| Crystal | Case | Theory | Remark | Log10 of the zero-point-corrected reverse rate per second (at 125 °C) | Log10 of the zero-point-corrected reverse rate per second (at 400 °C) |
|---|---|---|---|---|---|
| oxygen vacancy (V_O) in the vicinity of the HfSiO$_4$/Si(001) interface | 0.4 Å into the amorphous HfSiO4 from interface 1, the upper (001) face of Si against HfSiO4, total charge +1, reaction: H in the O vacancy → the vacancy + H on a nearby anion | HSE06 + transition-state theory with a kT/h prefactor | one path at one site in one model; the products have a lower arrangement; not checked against measurements | 9.5 | 11.1 |
| O₂Si≡Si• centre near the SiO$_2$/Si(110) interface | 1.4 Å into the amorphous SiO2 from interface 1, total charge 0, reaction: Si-H + H2O → Si-OH + H2 | HSE06 + transition-state theory with a kT/h prefactor | one path at one site in one model; the products have a lower arrangement; not checked against measurements | -9.3 | 0.0 |